Calculated properties

[PBE+D3(BJ)] BiSb₅Te₆ in P3m1, no. 156, uniaxially strained by +0.5% along [112̄0]: average transverse strain = -0.176 %
[GGA-PBE] MgAg₄Cd₂Sn in R3̄m, no. 166, uniaxially strained by -0.5% along [0001]: average transverse strain = 0.129 %
[GGA-PBEsol] ScAlIn₂O₆ in R3, no. 146, uniaxially strained by -4.5% along [0001]: average transverse strain = 1.071 %
[GGA-PBEsol] SrMg₂Bi₂ in P3̄m1, no. 164, uniaxially strained by -2.4% along [112̄0]: average transverse strain = 0.653 %
[GGA-PBE] PbFCl in P63/mmc, +1% uniaxial strain along [0001]: average transverse strain = -0.164 %
[GGA-PBE] La2Zn17 in R-3m, +0.75% uniaxial strain along [1-100]: average transverse strain = -0.164 %
[GGA-PBE] Zn2SSe in R3m, +2.25% uniaxial strain along [1-100]: average transverse strain = -0.621 %
[GGA-PBEsol] Cu₃Zn₂Al₅ in Cm, no. 8, uniaxially strained by +2.4% along [001]: average transverse strain = -0.801 %